Simulation summary

rev-vdW-DF2 predicts that InB5N6 in P-62m, #189 (under 6 GPa) (remark: doubtful) has a reciprocal of the direction-averaged inverse hole effective mass of 0.745 m0.